Computed values

Within r2SCAN, quasi-harmonic to first order, KNa4Ca4(AsO4)4F [P1, No. 1] is found to have a r2SCAN-calculated average linear thermal expansivity at room temperature of 17.3 ppm/K, a r2SCAN average linear TEC in the range 300–1000 K of 18.8 ppm/K, a Grüneisen γ (300 K, r²SCAN) of 1.42 and a r2SCAN thermal pressure coefficient at room temperature of 3.40 MPa/K.